DD-r²SCANH predicts that zinc peroxide in Pa-3, no. 205 has a calculated minimum direct band gap of 5.896 eV.
DFT-r2SCAN predicts that Zn2CdTeO6 in R3, no. 146 has a calculated minimum direct band gap of 1.756 eV.